Computed values

1. ScAgTe2 [P3m1]: SevenNet-0 (machine-learned potential) E_f -0.8 eV atom⁻¹
2. Zn8S6TeSe [Pm]: HSE06 hybrid DFT cell volume per atom 21 Å³ per atom
3. MnCo2AuN [P4/mmm], on the lattice of MnCo2CuN: PET-OMat-S (machine-learned potential) (remark: without LO-TO splitting) highest-frequency Γ mode without LO–TO splitting 607 cm-1
4. Ba2BiInS5 [Cmc2_1]: SG4 E_f -1.2 eV atom⁻¹
5. W2RuCuAl8 [P312]: DFT (PBEsol) average DOS within approximately ±0.4 eV of the Fermi level 0.611 states/eV per atom, Hill shear modulus 38.85 GPa, Young's modulus (Voigt–Reuss–Hill average) 107.4 GPa, C11 177.6 GPa, C12 149.0 GPa, C13 114.1 GPa
6. TiMoGe2Si2 [Amm2], -1% uniaxial strain along [001]: CHGNet 0.3.0 (machine-learned potential) lowest zone-center optical phonon frequency (negative if imaginary) -55.63 cm-1
7. Ag2AuSbTe4 [I-42m]: PET-OMAD-S (machine-learned potential) incompressibility 49 GPa
8. MoSi2-type Ti2Pd [I4/mmm]: HSE06 hybrid DFT (remark: without LO-TO splitting) highest-frequency Γ mode without LO–TO splitting 329 cm-1